First-principles data

Within LAK on r2SCAN geometries, a Ga atom (bonded to 4 O at 1.78 to 1.89 Å) in amorphous Ga-Zn mixed oxide with a molar Ga-to-Zn ratio of 5:1 (pristine, quenched model 7) (remark: such values missed their lab check; a learned potential made the glass) is found to have a C_Q(⁷¹Ga) of -14.2 MHz.

Within r2SCAN+rVV10, rs-AlN with 4.17 cation% Sr and 4.17 cation% Ti (cell and ions relaxed to zero stress, single Al₄₄Sr₂Ti₂N₄₈ SQS cell) (remark: not checked against measurements) is found to have a unit-cell parameter a of 4.110 Å.

Within r2SCAN+rVV10 on r2SCAN geometries, an extra Rh atom in OSG (SiCOH) in which one quarter of the bridges are CH₂ (q = +1 e, Fermi level in mid-gap, arithmetic mean over the global-minimum sites of the cells) (remark: not checked against measurements; the glass is a bond-switching model) is found to have an E_sol (ref. bulk Rh) of 4.07 eV and a solution energy relative to a free rhodium atom of -1.72 eV.

Within ωB97X-D3(BJ), the gas-phase ligand exchange WH2F4 + SiH4 → WH3F3 + SiH3F is found to have a length of the newly formed W–H bond in the first product of 1.72 Å, a Mayer bond order (MBO) of the newly formed W–H bond in the first product of 0.82, a Hirshfeld atomic charge of tungsten in product 1 of 0.69 e, a Si-F distance (new bond, second product) of 1.61 Å, a Si–F Mayer bond order in the second product (new bond) of 1.06 and a Hirshfeld charge on Si in the second product of 0.43 e.

A surface Pt atom (bonded to 9 Pt, and to Ga of the adsorbate; level with the adsorbate-free surface's top heavy atom; one of 3 alike) beside reacted GaEt3 (split into C2H5Ga (on Pt) and 2 × C2H5 (on Pt)) on pristine platinum (111) substrate (areal coverage of 0.94 per square nanometer) was studied in PBEsol ΔSCF on r2SCAN+rVV10 geometries (remark: its lab check passed, but had no case like this; other products may be lower), where its binding energy of the Pt 4f7/2 photoemission line (zero at the Fermi level, calibrated using one measured line) equals 71.01 eV and its binding energy offset of the platinum 4f7/2 photoemission peak from the substrate's own peak equals -0.05 eV.

Within r2SCAN with semicore states, an O atom (bonded to 1 In, 2 Ga and 1 Zn at 1.84 to 2.32 Å) in amorphous oxide with a metal composition of In:Ga:Zn = 1:1:2 (pristine, quenched model 8) (remark: such values missed their lab check; a learned potential made the glass) is found to have a ¹⁷O NMR quadrupolar coupling parameter C_Q of 2.74 MHz.

A sulfur-on-oxygen substitution (S_O) in ordered Hf₀.₅Zr₀.₅O₂ (space group Pc, no. 7) (2Hf+1Zr-coordinated O site (mean 2.11 Å), net spin polarization 1 μB in the +3 charge state and 0 μB in the +2 charge state, +2 state taken in its metastable configuration) was studied in DD-r2SCAN + one-dimensional multiphonon theory with HSE06 coupling (remark: one charge is never the lowest (negative U); the carrier changes its orbital on the way; the host also self-traps holes; from an extrapolated curve; other routes probably dominate; such values missed their lab check badly, and real capture can be far faster), where its direct NMP hole capture cross section, 300 K, charge state +2 equals 2.8e-21 cm².

Within ωB97M-V/SMD//B3LYP-D4, the second transition state in the aqueous cleavage of the Ge-H bond of GeH2(SiH3)-H (a cluster model of SiGe) by NH2O⁻ (3 further explicit waters, etchant at 1 mol/L, associative path; at this point: Ge-H breaks and H transfer) is found to have a WBI(Ge–H_leaving) of 0.18, a partial charge on the central Ge from IAO population analysis of 0.56 e and a leaving-hydrogen IAO charge of -0.29 e.

An O atom (bonded to 1 In and 2 Ga; 2.51 Å from the defect) at an O vacancy (charge +2; the missing O was bonded to 1 In and 2 Ga; nearest metals Ga at 2.4 Å, Ga at 2.6 Å, In at 2.6 Å, In at 3.0 Å and Ga at 3.1 Å) in amorphous In-Ga oxide (In:Ga = 1:5) was studied in r2SCAN (remark: such values missed their lab check; a learned potential made the glass; includes a lasting rearrangement of the glass), where its ¹⁷O NMR quadrupolar coupling parameter C_Q equals 5.46 MHz and its electric field gradient asymmetry parameter equals 0.45.

The removal of one surface atom as PdF2(g) on initially clean Pd(111) after adsorption of 22.9 F atoms per nm² (periodic surface cell, 0.79 nm² in area) was studied in r2SCAN+rVV10 (remark: not checked against measurements; a rebuilt layer, which a real surface needn't reach; an upper bound; its electronic state is in doubt; r2SCAN+rVV10's magnetism here may be an artefact), where its removal energy at the easiest site found, with any ligands taken from the surface equals 3.45 eV.

Within LDA on r2SCAN+rVV10 geometries, a free-standing (111) slab of monoclinic (P21/c) HfO₂ with 6 cation layers (clean film with 2 La on the Hf sublattice and 1 O vacancy per cell (A = 49 Å²), La in the cation layer nearest the vacuum) (remark: not checked against measurements) is found to have an E_sol (from h-La₂O₃, releasing m-HfO₂) of -0.793 eV per La and a change in E_vac(dopant side) − E_vac(far side) due to doping of -0.63 eV.

Within HSE06 ΔSCF on r2SCAN+rVV10 geometries, a Si atom (bonded to 3 H and Si, and to O of the surface) of intact adsorbed Si2H6 on bare (1̄11) surface of monoclinic HfO₂ (areal coverage of 0.76 per square nanometer) (remark: not checked against measurements; at best metastable, as a reacted form is lower) is found to have a Si 2p3/2 BE shift (reference: Si attached to Si and 3 H in Si₂H₆ vapor) of -0.69 eV.